DFT results

DFT (PBEsol) run on AuSiAs (R3m), +3% uniaxial strain along [11-20] finished: lowest ω_opt(Γ) (< 0 if imaginary) = 77.63 cm⁻¹